formula; case; theory; remark; result
fluorinated α-Al2O3(0001), with 15.3 bridging F per nm²; recoil ejection of O from the surface, O sitting 2.07 Å below the top atom, 4-fold coordinated to substrate Al, kicked straight out along the normal, lateral cell area 1.37 nm², 0 K; r2SCAN+rVV10 on r2SCAN geometries; not checked against measurements; frozen-atom removal energy (to take neutral O far away with every atom frozen) 10.53 eV
AlMe2Cl adsorbed on bare amorphous HfO2; molecularly adsorbed at 0.84 per nm²; HSE06-D3//r2SCAN+rVV10; "not checked against measurements; one small patch, and a learned potential made the glass"; adsorption energy (against half a free [AlMe2Cl]2 molecule) -2.71 eV
Ti(NMe2)4 adsorbed on amorphous Si3N4 with 4.3 NH2 and 4.3 NH per nm²; molecularly adsorbed at 0.86 per nm²; r2SCAN+rVV10; "partly dissociated, with a bond stretched by over 18%; one small patch, and a learned potential made the glass; the surface is metastable, as it has a lower form; a bond of the surface opens"; "net Bader charge on the adsorbate -0.04 e; vacuum level shift on adsorption -0.21 eV"
subsurface interstitial C under the Ru/Si-terminated CsCl-type RuSi(110) surface; 1.4 C atoms/nm², lowest-energy site 2.15–4.3 Å below the surface; RPBE on rescaled rev-vdW-DF2 geometries; the same calculation in rev-vdW-DF2 missed its lab check on pure metals; "absorption energy (C taken from gaseous CH4 minus 2 H2, negative if exothermic) 3.73 eV; energy relative to C on the surface 1.05 eV"
amorphous SiO2 with 4.1×10¹⁴ OH/cm²; "reaction O-[C3H9Si]* + HfCl4 → O-HfCl3* + [C3H9Si]Cl at a full inhibitor layer of (dimethylamino)trimethylsilane (bound by SiMe3(NMe2) + H* → SiC3H9* + C2H7N; 2.8 per nm²), less one molecule per cell,, slab cell with a surface area of 1.45 nm²"; r2SCAN+rVV10; "one patch of a glass that a learned potential made; the slab has a lower form"; "Bader charge of the reacting O atom at the transition state -1.57 e; Bader charge of the reacting Si atom at the transition state 2.84 e; Bader charge of the reacting Hf atom at the transition state 2.55 e; Bader charge of the reacting Cl atom at the transition state -0.65 e"
gas-phase EI fragmentation pathway BCl(OH2) + e⁻ → [BCl]⁺ + H2O + 2e⁻; -; CCSD(T)//ωB97X-D3(BJ); not checked against measurements; thermochemical threshold energy at 0 K 10.08 eV
acid hydrolysis of the Si–N bond in the silicon nitride cluster model Si(NH2)2(OH)-N(SiH3)2 by H3O⁺ in aqueous solution; 3 added explicit waters, c(etchant) = 1 mol/L, along the associative path; ωB97M-V/C-PCM//B3LYP-D4; "this method missed its lab check; probably overstates the barrier, as another protonated group would leave first; ωB97M-V's Si-N barriers are far below those from measured etch rates"; "Gibbs energy barrier at 25 °C (largest rise from the reactants or any minimum reached first) 82.1 kJ/mol; log10 of the Eyring rate per bond in s⁻¹ (25 °C, 1 mol/L of etchant) -1.6"
bond scission in adsorbed SiCl2I2 yielding SiClI2* + Cl* on the Si/Ti-terminated (131) plane of the C54 polymorph of TiSi2 (Miller indices for a < b < c); -; optB88-vdW//rev-vdW-DF2; "not checked against measurements; an adsorbate has partly split"; reaction energy (each species adsorbed separately) -1.40 eV
InGaZnO4 in a low-density amorphous state at 5.24 g/cm³; "O atom (bonded to 1 In and 2 Ga; 3.56 Å from the defect) at interstitial H (charge +1; as a hydroxyl; nearest metals In at 2.8 Å, Zn at 2.9 Å, In at 3.0 Å, Zn at 3.0 Å and In at 3.1 Å)"; r2SCAN; "such values missed their lab check; a learned potential made the glass; includes a lasting rearrangement of the glass"; "quadrupole coupling C_Q of ¹⁷O 5.47 MHz; field-gradient asymmetry η 0.36"
perovskite-structured PbTiO3; (001)-oriented film under -1% biaxial strain, space group P4mm, pseudocubic axes with a ≤ b, single domain, 0 K, constant strain; r2SCAN+rVV10 with PBEsol's Born charges and ε∞; "this method missed its lab check; functionals disagree over twofold along one direction; functionals give different space groups; the cell is polar, so this may be a frozen ferroelectric's response"; "mean static permittivity 283; static permittivity normal to the film 29.8; static permittivity along a 410; static permittivity along b 410; static permittivity along c 29.8"
gas-phase dissociative ionization e⁻ + InH2Et → InHEt + H⁺ + 2 e⁻; -; CCSD(T)//ωB97X-D3(BJ); not checked against measurements; thermochemical threshold energy at 0 K 16.61 eV
hydrogen interstitial defect in a-In-Zn-O, In/Zn = 1/5; mean across samples, EF at CBM, reservoir ½H2; DD-PBE0; "a learned potential made the glass; the activation energy is too high, to judge by measurements"; lowest formation energy plus long-range migration barrier (charge +1) 0.39 eV
non-crystalline In–Ga–Zn oxide with [In]:[Ga]:[Zn] = 1:3:2; "O atom (bonded to 1 In, 1 Ga and 1 Zn; 3.76 Å from the defect) at an O vacancy holding one H (charge +1; as H on metal; the missing O was bonded to 2 In, 1 Ga and 1 Zn; nearest metals In at 2.1 Å, In at 2.2 Å, Ga at 2.2 Å, Zn at 2.6 Å and Zn at 3.6 Å)"; LAK on r2SCAN geometries; "such values missed their lab check; a learned potential made the glass"; quadrupole coupling C_Q of ¹⁷O 4.83 MHz
the gas-phase reaction MoO2F2 → MoOF2 + O; -; a collision-limit estimate on r2SCAN-D4//PBE0-D3(BJ); not checked against measurements; "log10 of an upper bound on the high-pressure rate constant in s⁻¹ (200 °C) -53.6; log10 of an upper bound on the high-pressure rate constant in s⁻¹ (300 °C) -41.0; log10 of an upper bound on the high-pressure rate constant in s⁻¹ (400 °C) -32.2"
Mg-doped wurtzite ZnO with Mg on 33.3% of cation sites; (0001)-oriented film at -2% biaxial strain, single Zn32Mg16O48 special quasirandom structure, monodomain; PBEsol; not checked against measurements; "elastic constant C11 203 GPa; elastic constant C12 124 GPa; elastic constant C13 108 GPa; elastic constant C33 233 GPa; elastic constant C44 35 GPa"
c-Si; Hf interstitial defect (Hf_{i}), charge 0, spin 1, about C3v symmetry, nucleus: Si with 4 Si at 2.35 to 2.36 Å, 5.95 Å from the atom with the most spin, mean of 6 alike; HSE06; "the ground state is unsure; sensitive to the k-mesh"; "net spin on the atom (in its Voronoi cell) 0.007 electrons; net s spin on the atom (in its PAW sphere) 0.001 electrons; net p spin on the atom (in its PAW sphere) 0.002 electrons"